Compound & Space group & Method & Remark & Ratio of bulk modulus to shear modulus & Speed of longitudinal sound waves [km/s] & Transverse speed of sound [km/s] & Average sound speed v$_{avg}$ [km/s] & θ$_{Debye}$ [K] & κ$_L$,min [W/mK] & measured \\
\hline
VPt$_2$Al$_4$ & R-3m, #166 & r2SCAN meta-GGA & metallic, and in good metals electrons carry most of the heat & 1.84 & 5.71 & 3.20 & 3.56 & 426 & 1.1 & - \\
W$_2$Mo$_6$Cr & P-3m1, #164 & r2SCAN meta-GGA & metallic, and in good metals electrons carry most of the heat & 1.98 & 5.97 & 3.28 & 3.66 & 438 & 1.1 & - \\
Ba$_5$Y$_8$Ni$_4$O$_{21}$ & I4/m, #87 & r2SCAN+U & - & 1.95 & 6.06 & 3.34 & 3.73 & 459 & 1.2 & - \\
Y$_2$Pd$_5$Ge$_2$ & P4/mmm, #123 & r2SCAN meta-GGA & metallic, and in good metals electrons carry most of the heat & 2.75 & 4.67 & 2.31 & 2.59 & 296 & 0.76 & - \\
Ca$_2$MgNi$_3$As$_4$ & P-4m2, #115 & r2SCAN meta-GGA & metallic, and in good metals electrons carry most of the heat & 2.24 & 5.13 & 2.71 & 3.03 & 348 & 0.87 & - \\
AgNO3 & Pbca & r2SCAN meta-GGA & - & 4.02 & 3.24 & 1.40 & 1.58 & 201 & 0.62 & - \\
K$_2$Be(SO$_4$)$_2$·2H$_2$O & P2$_1$/c, #14 & r2SCAN meta-GGA & - & 2.14 & 4.65 & 2.50 & 2.79 & 360 & 1.0 & - \\
HfMnSi & P-62m, #189 & r2SCAN meta-GGA & metallic, and in good metals electrons carry most of the heat & 1.46 & 5.40 & 3.23 & 3.57 & 425 & 1.1 & - \\
Ba$_6$Ag$_5$ & Immm, #71 & r2SCAN meta-GGA & metallic, and in good metals electrons carry most of the heat & 2.16 & 2.51 & 1.34 & 1.50 & 134 & 0.26 & - \\
LaRuPtGe$_2$ & P4/nmm, #129 & r2SCAN meta-GGA & metallic, and in good metals electrons carry most of the heat & 2.66 & 4.56 & 2.28 & 2.56 & 286 & 0.71 & - \\
DyMn6Ge6 & P6/mmm & r2SCAN meta-GGA & metallic, and in good metals electrons carry most of the heat & 1.38 & 5.69 & 3.46 & 3.82 & 466 & 1.2 & - \\
CuAu$_2$PS$_4$ & P1, #1 & r2SCAN meta-GGA & - & 1.65 & 2.98 & 1.73 & 1.92 & 209 & 0.48 & - \\
monazite-type thorium silicate & - & r2SCAN meta-GGA & - & 2.29 & 6.00 & 3.15 & 3.52 & 453 & 1.3 & - \\
HfP$_2$ (hafnium diphosphide) & Pnma, #62 & r2SCAN meta-GGA & metallic, and in good metals electrons carry most of the heat & 1.45 & 5.68 & 3.40 & 3.77 & 441 & 1.1 & - \\
NbWO$_4$ & Cmmm, #65 & r2SCAN+U & - & 3.13 & 6.46 & 3.06 & 3.44 & 448 & 1.3 & - \\
MgCoSn & P4/nmm, #129 & r2SCAN meta-GGA & metallic, and in good metals electrons carry most of the heat & 2.18 & 4.24 & 2.26 & 2.52 & 284 & 0.70 & - \\
CaAgScTe3 & C2/m & r2SCAN+rVV10 & - & 2.20 & 3.73 & 1.98 & 2.22 & 217 & 0.46 & - \\
PdAuSe$_4$ & P2/m, #10 & r2SCAN meta-GGA & metallic, and in good metals electrons carry most of the heat & 1.74 & 2.90 & 1.65 & 1.84 & 193 & 0.43 & - \\
Ca2Ir2GaAl & Ibam & r2SCAN meta-GGA & metallic, and in good metals electrons carry most of the heat & 2.56 & 3.98 & 2.02 & 2.26 & 247 & 0.60 & - \\
ZrCoRuGa & F-43m, #216 & r2SCAN meta-GGA & - & 1.76 & 5.65 & 3.21 & 3.57 & 436 & 1.1 & - \\
Y3MgNi8 & R3m & r2SCAN meta-GGA & metallic, and in good metals electrons carry most of the heat & 2.48 & 5.25 & 2.69 & 3.01 & 368 & 0.99 & - \\
C$_{17}$H$_{38}$N$_4$O$_3$ & P1, #1 & r2SCAN+rVV10 & - & 2.12 & 3.44 & 1.85 & 2.06 & 310 & 1.0 & - \\
Bi2Te3-type indium(III) telluride & R-3m, #166 & r2SCAN+rVV10 & metallic, and in good metals electrons carry most of the heat & 2.08 & 2.94 & 1.59 & 1.78 & 169 & 0.35 & In2Te3 (F-43m): longitudinal speed of sound = 2.56 km/s; In2Te3 (α, F-43m): Debye temperature = 159 K (polycrystal, from elastic constants, sound velocities) \\
TiNiAl$_5$ & P4/mmm, #123 & r2SCAN meta-GGA & metallic, and in good metals electrons carry most of the heat & 1.67 & 7.57 & 4.37 & 4.85 & 583 & 1.5 & - \\